DFT results

compound, case, theory, remark, offset of the solid's Fermi-referenced Ta 4f binding energy from the vacuum-referenced Ta 4f ionization energy of gaseous TaF5 [eV], "ΔBE of Ta 4f (reference: mean line inside the electrode, defect absent) [eV]"
TaN(001)/amorphous Al2O3/TaN(001) with an excess of 4.8 O atoms nm⁻², Ta atom (bonded to 1 O at 2.03 Å and 4 N at 2.15 to 2.27 Å; 2.3 Å from the defect's centre; in the electrode's outer plane) at an N vacancy (in the electrode's outer plane) in a stack, LAK ΔSCF on r²SCAN geometries, "atoms' shifts narrowly missed their lab check; one small model of the interface; the stack has a lower, rebuilt form", -11.87, -0.22